{"compound": "CrPt7", "space_group": "Fm-3m", "method": "MACE-MPA-0 (machine-learned potential)", "formation energy [eV atom⁻¹]": -0.12}
{"compound": "ZrTa2Ge6", "space_group": "C222", "method": "PET-MAD-S 1.6 (machine-learned potential)", "formation energy [eV atom⁻¹]": -0.30}
{"compound": "Nb6Mo5Pt", "space_group": "C2/m", "system": "neutral antisite Mo on the Nb sublattice (next to 7 Mo, 6 Nb and 1 Pt), 24-atom supercell, referenced to the pure elements", "method": "PET-OMAD-S (machine-learned potential)", "defect formation enthalpy ΔHf [eV]": 0.33}
{"compound": "Nb2Ni7", "space_group": "C2/m", "method": "r2SCAN+rVV10", "mean atomic volume [Å³ per atom]": 11.8}